DFT results

| Compound | Space group | Case | Method | Result |
|---|---|---|---|---|
| Zr5Sn3 | P63/mcm | substitutional Cd on the Sn site, 1-in-12 replacement | DFT (LDA) | average DOS within approximately ±0.4 eV of the Fermi level 0.684 states/eV per atom |
| TaNb5As2P4 | P1 | - | BLYP | theoretical energy gap between occupied and unoccupied states 0.000 eV |
| LaNiBi | P63/mmc | - | hybrid DFT (HSE06) | average DOS within approximately ±0.4 eV of the Fermi level 0.333 states/eV per atom |
| HfTa2Nb2 | - | (0001)-cut slab, film thickness ~10 Å, plane indexed on the ordered lattice, V replacing the outermost Ta atoms | rev-vdW-DF2 | E_vac − E_F 4.32 eV |